First-principles data

## GeSeTe [No. 71], at 3 GPa
r²SCAN+D3(BJ) results
cell volume per atom: 27.6 Å³ per atom

## Na4AlGaF10 [C2/m]
GGA-PBEsol results
median energy of optical transitions: 14.46 eV